Calculated properties

Calculations on gaseous SbO2F (name: fluorodioxoantimony) with G0W0@ωB97X-D3(BJ)//ωB97X-D3(BJ) (remark: not checked against measurements) yield an ionization energy of occupied level 8, counted from the highest, degenerate levels grouped of 29.6 eV and an ionization energy of occupied level 9, counted from the highest, degenerate levels grouped of 37.3 eV. With G0W0@ωB97X-D3(BJ)//ωB97X-D3(BJ), we obtain for gaseous MgCp(SiMe3) (name: (cyclopentadienyl)(trimethylsilyl)magnesium) (remark: not checked against measurements) an ionization energy of occupied level 8, counted from the highest, degenerate levels grouped of 15.0 eV, an ionization energy of occupied level 9, counted from the highest, degenerate levels grouped of 17.5 eV, an ionization energy of occupied level 10, counted from the highest, degenerate levels grouped of 18.0 eV, an ionization energy of occupied level 11, counted from the highest, degenerate levels grouped of 21.6 eV, an ionization energy of occupied level 12, counted from the highest, degenerate levels grouped of 22.5 eV and an ionization energy of occupied level 13, counted from the highest, degenerate levels grouped of 22.5 eV. Calculations on gaseous AlCl(OH2) (name: aquachloroaluminium) with G0W0@ωB97X-D3(BJ)//ωB97X-D3(BJ) (remark: not checked against measurements) yield an ionization energy of occupied level 8, counted from the highest, degenerate levels grouped of 24.0 eV and an ionization energy of occupied level 9, counted from the highest, degenerate levels grouped of 33.6 eV. Calculations on gaseous ZnMe(NEtMe) (name: (ethylmethylamido)(methyl)zinc) with G0W0@ωB97X-D3(BJ)//ωB97X-D3(BJ) (remark: not checked against measurements) yield an ionization energy of occupied level 8, counted from the highest, degenerate levels grouped of 14.2 eV, an ionization energy of occupied level 9, counted from the highest, degenerate levels grouped of 14.8 eV, an ionization energy of occupied level 10, counted from the highest, degenerate levels grouped of 15.2 eV, an ionization energy of occupied level 11, counted from the highest, degenerate levels grouped of 15.6 eV, an ionization energy of occupied level 12, counted from the highest, degenerate levels grouped of 16.6 eV and an ionization energy of occupied level 13, counted from the highest, degenerate levels grouped of 16.6 eV.